Bi solute atom at the [1-10]-axis Σ3 symmetric tilt CSL boundary on the (112) plane of bcc Mo, one solute per 0.73 nm² of boundary area / r2SCAN (remark: not checked against measurements) / solute segregation energy at the fracture surface, lowest-energy site of both surfaces, relative to a substitutional site in bulk Mo (negative means attraction to the surface) -4.52 eV